DFT results

## CrP2O6 in C2/c
HSE06 hybrid DFT results
volume: 12 Å³ per atom

## half-Heusler YPtSb
revTPSS results
density: 9.51 g/cm³

## DyCr2Si2C in P4/mmm
r2SCAN meta-GGA results
remark: 4f moments left out
magnetic moment: 0.0 μB per atom

## NaZnP in P4/nmm
r2SCAN meta-GGA results
bulk modulus: 49 GPa

## TbFeAl4 in P21/m
r2SCAN meta-GGA results
density: 5.14 g/cm³
energy above competing phases: 96 meV/atom
states at Fermi level: 0.33 per eV per atom

## Cd₂TeSe in P4̄m2, #115
r2SCAN+rVV10 results
density: 5.71 g/cm³
energy above competing phases: 15 meV/atom
cohesive energy: 2.57 eV/atom

## cubic Laves phase HfCo₂ (2 1 0)
r2SCAN meta-GGA results
work function: 4.0 eV

## CeMn₂Si₂ in I4/mmm, #139
r2SCAN meta-GGA results
formation energy: -0.6 eV per atom